compound; symmetry; system; method; remark; WF [eV]
ScPd₃Au₃; R3̄; (101̄1)-oriented surface, 11.8 Å thick layer; hybrid DFT (HSE06); -; 4.55
Zr₃B₄; Immm; (100)-oriented surface, 8.0 Å thick layer; DFT (r2SCAN); -; 3.40
Pd₅SnSe₂; -; 2D slab; HISS; doubtful; 5.49
MoPtNi₂; I4̄m2; (100)-oriented surface, 7.3 Å thick layer; hybrid DFT (HSE06); -; 5.02
YbAl₂Ge₂; P3̄m1; (0001)-oriented surface, 13.5 Å thick layer; DFT (r2SCAN); -; 4.10
ZnInSn; F-43m; (110) surface, 9.3 Å film; DFT (r2SCAN); -; 4.16
La₅RuSn₂; Pbam; (010)-oriented surface, 12.5 Å thick layer; DFT-PBEsol; -; 2.93
Fe₃AlSi₂; P4/mmm; (110)-oriented surface, 3.9 Å thick layer; HSE12s; doubtful; 4.47
Hf₂Pt₂GaBi; I4̄2d; (110)-oriented surface, 4.5 Å thick layer; hybrid DFT (HSE06); -; 4.11
Ag₆Al; R3̄; (112̄0)-oriented surface, 7.6 Å thick layer; r2SCAN+SOC; -; 4.11
SrAgIn2Sn; I4mm; (100) surface, 6.9 Å film; DFT-PBEsol; -; 3.81
HfPd₄Zn₅; P4/mmm; (110)-oriented surface, 4.4 Å thick layer; DFT (r2SCAN); -; 4.46
Ti₃AlO; Cmcm; (110)-oriented surface, 8.7 Å thick layer; hybrid DFT (HSE06); -; 3.46
Pd₂AuAgSn₄; P3̄m1; (112̄0)-oriented surface, 10.4 Å thick layer; DFT (LDA); -; 4.50
K₂N₂Cl; C2/m; (010)-oriented surface, 8.4 Å thick layer; DFT-PBEsol; -; 1.70
La3Cu; Imm2; (100) surface, 3.6 Å film; r2SCAN+SOC; -; 2.84
Zr₃Ti₂N₅; Immm; (010)-oriented surface, 6.7 Å thick layer; SOGGA; -; 2.42
MgPd8; I4/mmm; (100) surface, 8.2 Å film; DFT-PBEsol; -; 4.78
Hf4O; -; (010) film, about 14 Å thick, with Sn for the outermost Hf; DFT-PBEsol; -; 4.37
MgPb₄S₄Se; Imm2; (100)-oriented surface, 6.1 Å thick layer; DFT-PBEsol; -; 4.13
RuRh₅Al₆; Immm; (001)-oriented surface, 18.9 Å thick layer; optB88-vdW; -; 4.72
Ti₇Sn₄; R3̄m; (101̄1)-oriented surface, 4.8 Å thick layer; DFT (r2SCAN); -; 4.02
Ca₂Pd₂Bi; -; (100)-oriented slab, approximately 8 Å thick, indexed in the unit cell of the ordered structure; hybrid DFT (HSE06); -; 2.78
Ti₂Pt₃; Cmcm; (010)-oriented surface, 4.7 Å thick layer; rev-vdW-DF2; -; 4.71